Mo(PF3)3 adsorbed on the Si-terminated (10-11) surface of hexagonal MoSi2 | rev-vdW-DF2 | shortest Mo-Si distance (adsorbate Mo, surface Si): 2.53 Å | shortest adsorbate-surface Mo-Mo bond length: 3.14 Å | r_max(Mo–P), adsorbate-internal bonds: 2.36 Å | r_max(F–P), adsorbate-internal bonds: 1.59 Å